First-principles data

When the point defect Y_C in 3C-silicon carbide (space group #216) (charge state +3, off-center Y, free-carrier scattering neglected) is calculated with r2SCAN + T-matrix and Boltzmann transport (remark: this method missed its lab check on dopants that give free carriers; the defect's scattering is probably a little low; may not be converged in the phonon mesh), the threshold defect concentration (lowering the lattice thermal conductivity at 300 K by 10%) is 1.9e+18 cm⁻³ and the threshold defect concentration (lowering the lattice thermal conductivity at 300 K by 50%) is 2.9e+19 cm⁻³.